Computed values

crystal; space group; case; method; result
Ga3AlP2Sb2; #160; -; hybrid DFT (HSE06); calculated Eg 0.29 eV
K2AlO2F; #164; on the lattice of K2RhO2F; DFT (PBEsol); calculated Eg 3.28 eV
Mo2RuNi; I4/mmm; -; PET-OMat-S (machine-learned potential); volume 14.0 A^3/atom
FrInO2; #122; +2% uniaxial strain along [100], other dimensions held; DFT (r2SCAN); "mean nearest-neighbour (NN) spacing 2.340 Å; smallest first-neighbour distance of oxygen 2.064 Å; d_max from O to its first coordination shell 2.071 Å"